[MACE-MPA-0+D3(BJ) (machine-learned potential)] alpha-Li2O, (111) biaxial strain, ε = +0.8%: energy relative to the unstrained structure = 0.561 meV per atom, mean in-plane normal stress in the tension-positive convention = 1.391 GPa
[GGA-PBEsol] Pd2MnNiO4 (No. 12), fixed Pd2CoNiO4 cell: magnetization M = 0.53 μB per atom